In5AlP4Sb2 [P1], substitutional tin on the indium site (site 1 of 5), substitution level 1/20 | HSE06 (remark: doubtful: it includes the strain energy of another functional's geometry) | substitution energy E_sub: 0.92 eV
(010)-oriented TaCo surface [Cmcm], 8.3 Å slab | HSE06 | calculated bandgap energy: 0.00 eV